First-principles data

Calculations on beta-brass (CuZn) in Pm-3m with r2SCAN meta-GGA yield a compression modulus of 136 GPa. Experimentally, it has a bulk modulus of 116.2 GPa (298 K, adiabatic).
Calculations on the lanthanum cerium iridium phosphide LaCeIr$_4$P$_4$ in P4mm with r2SCAN meta-GGA yield a compression modulus of 186 GPa.
Calculations on SrCr2O7 in Cmme (no spin) with r2SCAN meta-GGA yield a compression modulus of 23 GPa.
With DFT (PBE), we obtain for the Mg-Ga compound MgGa in I4$_1$/a a compression modulus of 49 GPa.